Calculated properties

| Formula | Space group | System | Functional | Remark | Result |
|---|---|---|---|---|---|
| silicon diselenide (SiSe2) | P-3m1 | -2% uniaxial strain along [11-20] | rev-vdW-DF2 | doubtful: the gap is so narrow that the bands may be crossed or inverted | calculated smallest valence-to-conduction band gap at the same k-point 1.049 eV |
| Hf2ZrSiO8 | P-42m | - | PET-OMat-S (machine-learned potential) | - | volume 10.6 Å³/atom |
| Sr3NiN2O | P4/mmm | - | DFT (r2SCAN) | - | magnetization M 0.00 Bohr magnetons per atom |
| Al4SiGeS10 | P1 | - | DFT (LDA) | - | calculated smallest valence-to-conduction band gap at the same k-point 2.078 eV |